{"formula": "gaseous HfF4(thf)", "case": "name: tetrafluoro(tetrahydrofuran)hafnium", "xc": "ωB97M-V//ωB97X-D3(BJ)", "O 2p contribution to the orbital from which the electron is removed in vertical ionisation [%]": 60, "H 1s contribution to the orbital from which the electron is removed in vertical ionisation [%]": 22, "C 2p contribution to the orbital from which the electron is removed in vertical ionisation [%]": 14, "rms radius of the orbital vacated by ionization without geometry relaxation [Å]": 1.6}